| formula | system | theory | remark | result |
|---|---|---|---|---|
| clean (1̄11) face of HfO₂ in the monoclinic phase | C atom (in C6H4N3; bonded to N and 2 C; one of 2 alike) of reacted benzotriazole (split into C6H4N3 (on Hf) and H (on O)), areal coverage of 0.76 per square nanometer | r2SCAN ΔSCF on r2SCAN+rVV10 geometries | its lab check passed, but had no case like this; other products may be lower | C 1s BE (vs. E_vac of the adsorbate-free surface, one-point calibration to experiment) 290.25 eV |
| bare α-Al2O3(0001) | C atom (in C11H10Co2O5; bonded to O and Co; one of 5 alike) of the adsorbed product of the step CCTBA → CO* + C11H10Co2O5* (CCTBA dissociates at its Co-C bond), coverage 0.73 per nm² | HSE06 ΔSCF on r2SCAN+rVV10 geometries | its lab check passed, but had no case like this; the product may have lower forms; less sure, as electrons probably drifted into a level that the hole pulls down | C 1s BE (vs. E_vac of the adsorbate-free surface, one-point calibration to experiment) 292.50 eV |
| α-cristobalite SiO₂(101) with OSiMe3 and OH coverages of 2.4 and 2.4 nm⁻² | C atom (in a molecule with no bond to the surface; bonded to 3 H and O; one of 3 alike) of intact adsorbed Si(nPr)(OMe)3, areal coverage of 0.61 per square nanometer | HSE06 ΔSCF on r2SCAN+rVV10 geometries | its lab check passed, but had no case like this; one of several forms of this termination | C 1s BE (vs. E_vac of the adsorbate-free surface, one-point calibration to experiment) 291.25 eV |
| F-terminated Si(100)-(2×1) (one F per dimer atom) | C atom (bonded to 3 H and Al; one of 2 alike) of intact adsorbed AlMe2(OiPr), areal coverage of 0.85 per square nanometer | r2SCAN ΔSCF on r2SCAN+rVV10 geometries | its lab check passed, but had no case like this; at best metastable, as a reacted form is lower | C 1s BE (vs. E_vac of the adsorbate-free surface, one-point calibration to experiment) 289.67 eV |
| hydroxylated anatase TiO₂(001) slab with 4.7 terminally bound OH per nm² of surface | C atom (in C3H6O; bonded to O and 2 C, and to O of the surface) of reacted acetone (turned into C3H7O2 (with OH from the slab, on Ti)), areal coverage of 0.78 per square nanometer | HSE06 ΔSCF on r2SCAN+rVV10 geometries | the real surface's full reconstruction is left out; other products may be lower | C 1s BE (vs. E_vac of the adsorbate-free surface, one-point calibration to experiment) 293.61 eV |
| (0001)-oriented β-Si₃N₄ with surface concentrations of 6.0 × 10¹⁴ NH₂/cm² and 6.0 × 10¹⁴ NH/cm² | C atom (in a molecule with no bond to the surface; bonded to H and 2 C; one of 4 alike) of intact adsorbed benzotriazole, areal coverage of 0.67 per square nanometer | r2SCAN ΔSCF on r2SCAN+rVV10 geometries | its lab check passed, but had no case like this | C 1s BE (vs. E_vac of the adsorbate-free surface, one-point calibration to experiment) 289.09 eV |
| bare Ta(110) slab | C atom (in C5H12AlO; bonded to 3 H and C, and to Ta of the surface) of reacted AlMe2(OiPr) (split into C5H12AlO (on Ta) and H (on Ta)), areal coverage of 0.81 per square nanometer | r2SCAN ΔSCF on r2SCAN+rVV10 geometries | its lab check passed, but had no case like this; other products may be lower | C 1s binding energy (referenced to the Fermi level, calibrated to one measured line) 284.68 eV |
| hydroxylated monoclinic ZrO2(-111), with 4.5 bridging OH per nm² | C atom (bonded to 3 H and C; one of 3 alike) of intact adsorbed tBuCOOH, coverage 0.75 per nm² | PBEsol ΔSCF on r2SCAN+rVV10 geometries | its lab check passed, but had no case like this; at best metastable, as a reacted form is lower | C 1s BE (vs. E_vac of the adsorbate-free surface, one-point calibration to experiment) 290.12 eV |
| bare Ir(111) slab | C atom (in C3NiO3; bonded to O and Ni, and to Ir of the surface; one of 2 alike) of the adsorbed product of the step Ni(CO)4 → Ni(CO)3* + CO*, areal coverage of 0.98 per square nanometer | r2SCAN ΔSCF on r2SCAN+rVV10 geometries | its lab check passed, but had no case like this; the product may have lower forms | C 1s binding energy (referenced to the Fermi level, calibrated to one measured line) 285.84 eV |
| clean hexagonal La₂O₃(0001) | C atom (bonded to 3 H and O) of intact adsorbed MeOH, areal coverage of 0.83 per square nanometer | PBEsol ΔSCF on r2SCAN+rVV10 geometries | its lab check passed, but had no case like this; at best metastable, as a reacted form is lower; a little less sure, as it converged slowly | C 1s BE (vs. E_vac of the adsorbate-free surface, one-point calibration to experiment) 291.04 eV |
| bare Mo(110) slab | C atom (bonded to 3 H and C; one of 3 alike) of intact adsorbed tBuOH, areal coverage of 0.89 per square nanometer | r2SCAN ΔSCF on r2SCAN+rVV10 geometries | its lab check passed, but had no case like this | C 1s binding energy (referenced to the Fermi level, calibrated to one measured line) 284.94 eV |
| bare Ru(0001) slab | C atom (bonded to 3 H and C; C-C 1.50 Å; one of 2 alike) of intact adsorbed (3-aminopropyl)triethoxysilane, areal coverage of 0.63 per square nanometer | RPBE ΔSCF on r2SCAN+rVV10 geometries | its lab check passed, but had no case like this | C 1s binding energy (referenced to the Fermi level, calibrated to one measured line) 285.09 eV |
| amorphous Ta₂O₅ with a surface OH density of 4.7 nm⁻² | C atom (in C6H17HfN2O; bonded to 2 H, N and C; one of 2 alike) of the adsorbed product of the step O-Hf(NEtMe)3* + H2O → O-Hf(NEtMe)2(OH)* + HNEtMe (earlier: Hf(NEtMe)4 binds at O-H and loses NEtMe as HNEtMe), areal coverage of 0.79 per square nanometer | r2SCAN ΔSCF on r2SCAN+rVV10 geometries | its lab check passed, but had no case like this; one small patch, and a learned potential made the glass; the surface is metastable, as it has a lower form; the product may have lower forms | C 1s BE (vs. E_vac of the adsorbate-free surface, one-point calibration to experiment) 290.00 eV |
| bare Pd(111) slab | C atom (bonded to O and 2 C, and to Pd of the surface; C-O 1.33 Å, C-C 1.47 to 1.53 Å, C-surface Pd 2.12 Å) of intact adsorbed hexafluoroacetylacetone (enol), areal coverage of 0.95 per square nanometer | PBEsol ΔSCF on r2SCAN+rVV10 geometries | its lab check passed, but had no case like this | C 1s binding energy (referenced to the Fermi level, calibrated to one measured line) 285.69 eV |
| SiO₂ film on the Si(001) substrate | added C atom (bonded to 1 H at 1.11 Å and 3 Si at 1.95 to 1.96 Å; 4.0 Å into the Si from the interface) at C on Si's site with added H (charge 0; spin moment 1 μB; 3.7 Å into the Si from the interface) in a stack | PBEsol ΔSCF on HSE06 geometries | atoms' shifts narrowly missed their lab check; one small model of the interface; the mean of any spin-split line | C 1s peak position in binding energy (zero at the Si VBM, one-point experimental calibration) 283.77 eV |
| clean, distorted cubic TaN(100) surface | C atom (bonded to 3 H and C; one of 8 alike) of intact adsorbed Ti(OiPr)4, areal coverage of 0.65 per square nanometer | RPBE ΔSCF on r2SCAN+rVV10 geometries | its lab check passed, but had no case like this; the thin slab distorts; the surface is metastable, as it has a lower form; the slab is probably too thin, so it may be 0.4 eV off; the hole is probably overscreened in this small cell | C 1s binding energy (referenced to the Fermi level, calibrated to one measured line) 285.72 eV |
| bare Pt(111) slab | C atom (bonded to 3 H and Si; one of 2 alike) of intact adsorbed SiMe2(NMe2)2, areal coverage of 0.94 per square nanometer | r2SCAN ΔSCF on r2SCAN+rVV10 geometries | its lab check passed, but had no case like this | C 1s binding energy (referenced to the Fermi level, calibrated to one measured line) 284.19 eV |
| bare Ti(0001) slab | C atom (in C4MoO4; bonded to O and Mo) of reacted Mo(CO)6 (split into C4MoO4 (on Ti), C (on Ti), O (on Ti) and CO (on Ti)), areal coverage of 0.84 per square nanometer | r2SCAN ΔSCF on r2SCAN+rVV10 geometries | its lab check passed, but had no case like this; other products may be lower | C 1s binding energy (referenced to the Fermi level, calibrated to one measured line) 285.46 eV |
| bare W(110) slab | C atom (in CO; bonded to O, and to 4 W of the surface) of the adsorbed product of the step Co(C5H5)(CO)* → Co(C5H5)* + CO* (earlier: CoCp(CO)2 dissociates at its bond to CO), areal coverage of 0.88 per square nanometer | r2SCAN ΔSCF on r2SCAN+rVV10 geometries | its lab check passed, but had no case like this; the product may have lower forms | C 1s binding energy (referenced to the Fermi level, calibrated to one measured line) 284.72 eV |
| amorphous InGaZnO₄ with a surface OH density of 6.9 nm⁻² | C atom (in a molecule with no bond to the surface; bonded to H, 2 C and Ru; one of 10 alike) of intact adsorbed RuCp2, areal coverage of 0.86 per square nanometer | r2SCAN ΔSCF on r2SCAN+rVV10 geometries | its lab check passed, but had no case like this; one small patch, and a learned potential made the glass; the surface is metastable, as it has a lower form | C 1s BE (vs. E_vac of the adsorbate-free surface, one-point calibration to experiment) 289.60 eV |
| bare Cu(100) slab | C atom (in C6H5CoO; bonded to H, 2 C and Co; one of 5 alike) of the adsorbed product of the step CoCp(CO)2 → Co(C5H5)(CO)* + CO*, areal coverage of 0.99 per square nanometer | RPBE ΔSCF on r2SCAN+rVV10 geometries | its lab check passed, but had no case like this; the product may have lower forms | C 1s binding energy (referenced to the Fermi level, calibrated to one measured line) 284.64 eV |
| Si0.5Ge0.5(100)-(2×1), with one Cl on each dimer atom | C atom (in C2H4; bonded to 2 H and C, and to Si of the surface) of reacted C2H4 (inserted into a surface Ge-Si bond), coverage 0.82 per nm² | HSE06 ΔSCF on r2SCAN+rVV10 geometries | one random arrangement of the alloy; other products may be lower | C 1s BE (vs. E_vac of the adsorbate-free surface, one-point calibration to experiment) 289.72 eV |
| bare diamond(100), with symmetric dimers (2×1) | surface C atom (bonded to 3 C, and to B of the adsorbate; 0.1 Å above the adsorbate-free surface's top heavy atom) beside reacted BCl3 (split into BCl2 (on C) and Cl (on C)), areal coverage of 0.99 per square nanometer | r2SCAN ΔSCF on r2SCAN+rVV10 geometries | its lab check passed, but had no case like this; other products may be lower | C 1s BE (vs. E_vac of the adsorbate-free surface, one-point calibration to experiment) 290.51 eV; ΔEB(C 1s) relative to the substrate line -0.44 eV; initial-state C 1s chemical shift referenced to the substrate signal -0.38 eV; core-hole screening contribution to the C 1s BE shift relative to the substrate signal -0.06 eV |
| adsorbate-free β-Ga₂O₃(010) | C atom (bonded to 3 H and C) of intact adsorbed acetic acid, areal coverage of 0.73 per square nanometer | PBEsol ΔSCF on r2SCAN+rVV10 geometries | its lab check passed, but had no case like this; the surface is metastable, as it has a lower form; at best metastable, as a reacted form is lower; a bond of the surface opens | C 1s BE (vs. E_vac of the adsorbate-free surface, one-point calibration to experiment) 290.22 eV |
| clean NiSi(010) (Pnma setting, b the shortest axis) | C atom (bonded to 3 H and N; C-N 1.45 Å; one of 8 alike) of intact adsorbed Ta(NMe2)5, areal coverage of 0.44 per square nanometer | r2SCAN ΔSCF on r2SCAN+rVV10 geometries | its lab check passed, but had no case like this; the thin slab distorts; the surface is metastable, as it has a lower form; at best metastable, as a reacted form is lower; the hole is probably overscreened in this small cell; a charge-transfer final state, so the main line may lie higher | C 1s binding energy (referenced to the Fermi level, calibrated to one measured line) 286.88 eV |
| bare Ag(111) slab | C atom (in C2H5Zn; bonded to 3 H and C) of the adsorbed product of the step ZnEt2 → ZnEt* + Et*, areal coverage of 0.87 per square nanometer | r2SCAN ΔSCF on r2SCAN+rVV10 geometries | its lab check passed, but had no case like this; the product may have lower forms; a charge-transfer final state, so the main line may lie higher | C 1s binding energy (referenced to the Fermi level, calibrated to one measured line) 284.47 eV |
| bare Co(0001) slab | C atom (bonded to H and 2 C; one of 2 alike) of intact adsorbed CoCp2, areal coverage of 1.19 per square nanometer | r2SCAN ΔSCF on r2SCAN+rVV10 geometries | its lab check passed, but had no case like this; partly dissociated, with a bond stretched by over 18%; at best metastable, as a reacted form is lower | C 1s binding energy (referenced to the Fermi level, calibrated to one measured line) 284.12 eV |